{"formula": "monoclinic HfO2", "case": "substitutional silver impurity at the hafnium site (AgHf), net spin moment: 1 μB for charge 0, 0 μB for charge -1", "xc": "hybrid DFT (HSE06)", "remark": "one charge is never the lowest (negative U); from an extrapolated curve; such barriers missed their lab check, and real ones can be far lower", "classical electron-capture energy barrier from the crossing of the configuration-coordinate curves, initial charge 0 [eV]": 2.09, "E_b (Marcus), electron capture, q = 0 [eV]": 1.98}
{"formula": "4H-SiC", "case": "substitutional palladium impurity at the silicon site (PdSi), hexagonal Si site, spin moment 2 μB in charge state 0 and 3 μB in charge state -1", "xc": "DFT (r2SCAN)", "remark": "from an extrapolated curve; such barriers missed their lab check, and real ones can be far lower", "E_b,p (classical, CC diagram, q = -1 before capture) [eV]": 1.12}
{"formula": "c-Si", "case": "silicon self-interstitial adjacent to a tin substitutional (Si_i–Sn_Si), net magnetization 1 μB (q = +1), 0 μB (q = 0), metastable geometry for q = +1", "xc": "DD-r²SCAN", "remark": "one charge is never the lowest (negative U); it has rearranged away from the named sites; the pair isn't bound at some charges; one vibration describes it poorly; from an extrapolated curve; such barriers missed their lab check, and real ones can be far lower", "E_b,p (classical, CC diagram, q = 0 before capture) [eV]": 0.13}
{"formula": "β-Si3N4", "case": "substitutional phosphorus impurity at the nitrogen site (PN), N site with Si coordination number 3 and average bond distance 1.73 Å, supercell moment 1 μB for charge +1, 0 μB for charge 0, metastable atomic arrangement for charge 0", "xc": "DD-r²SCAN", "remark": "one charge is never the lowest (negative U); such barriers missed their lab check, and real ones can be far lower", "E_b,p (classical, CC diagram, q = 0 before capture) [eV]": 1.30, "Marcus barrier height for hole trapping at the defect with charge 0 [eV]": 0.99}
{"formula": "low quartz (SiO2)", "case": "oxygen vacancy adjacent to a substitutional sulfur impurity at the oxygen site (VO–SO), net magnetization 1 μB (q = -1), 0 μB (q = -2), metastable geometry for q = -2", "xc": "hybrid DFT (HSE06)", "remark": "the same atoms are lower as another defect; one charge would lose its carrier to a band; such barriers missed their lab check, and real ones can be far lower", "classical electron-capture energy barrier from the crossing of the configuration-coordinate curves, initial charge -1 [eV]": 0.61, "E_b (Marcus), electron capture, q = -1 [eV]": 0.47}